Simulation summary

HSE predicts that the intermetallic BaMgAu (10-10) surface in No. 189 (film thickness 21.0 Å) has a density of states within about 0.2 eV of the Fermi level of 0.625 states/eV per atom.
GGA-PBEsol gives Ca4Cu3AgCo2O4S4 in C222 (remark: doubtful) a net moment of 0.2 μB/atom.
HSE gives the (11-20) surface of SnGe3S2Se2 in R3m (9.8 Å film) an ionization energy of 4.8 eV.
PET-OMat-S (machine-learned potential) gives Y3PdZn3Si2 in P-62m an energy of formation of -0.7 eV/atom.